Computed values

We ran ωB97X-D3(BJ) on the reactant complex of the gas-phase protolysis MoO2(NH2)Br + NH3 → MoO2(NH2)2 + HBr (singlet) and found that its scissile Mo–Br bond distance is 2.51 angstrom, its MBO of the Mo–Br bond that breaks in the reaction is 0.89, its scissile H–N bond distance is 1.01 angstrom, its MBO of the H–N bond that breaks in the reaction is 0.97, its r_Mo–N (bond formed during the reaction) is 2.34 angstrom and its molybdenum-nitrogen bond order from Mayer analysis for the bond that the reaction forms is 0.38.